Formula	Case	Method	Remark	log10 k for crossing the barrier at 25 °C (k in s⁻¹)	log10 k for crossing the barrier at 250 °C (k in s⁻¹)	log10 k for crossing the barrier at 600 °C (k in s⁻¹)
adsorbate-free Si(100)-p(2×2), buckled dimers	etch step (*Si)2(*SiF)SiF → (*Si)2SiF2 + *Si (F moving from its neighbour; once the site has reacted with 1 F2), 1.18 nm² cell	transition-state theory on RPBE//r2SCAN+rVV10	r2SCAN+rVV10 missed its lab check on barriers	-17.4	-4.3	2.7